DFT results

Crystal, Case, Method, Remark, Result
the gas-phase dissociation BMe2(NMe3) → BMe(NMe3) + CH3, -, ωB97M-V//ωB97X-D3(BJ), not checked against measurements, bond dissociation energy at 0 K 3.62 eV
an extra Mg atom in amorphous Ta2O5, Fermi level at mid-gap, HSE06 on r2SCAN geometries, not checked against measurements; a learned potential made the glass, most stable charge state 2 e
beta-Ga2O3 (C2/m) containing 1.6×10²¹ hafnium atoms per cubic centimeter in place of 4.17% of its gallium atoms, "periodic array of neutral dopants, site beside 6 O, at the undoped r2SCAN lattice, site symmetry m, no spin-orbit coupling", TASK on r2SCAN geometries, the same calculation in HSE06 missed its lab check, Fermi level above the valence band edge 5.382 eV; rise of the absorption edge 1.339 eV; optical effective mass of the electrons 0.497 m_e; unscreened plasma energy 2.10 eV
"initially bare NiSi(010) surface (Pnma, shortest axis b) at an adsorbed I coverage of 10.6 nm⁻²", "removal of one surface atom as SiI4(g), 1.13 nm² cell", RPBE//r2SCAN+rVV10, "not checked against measurements; a rebuilt layer, which a real surface needn't reach; an upper bound; the starting surface has a lower form", "removal energy (at the easiest site found, with any ligands taken from the surface) -1.04 eV"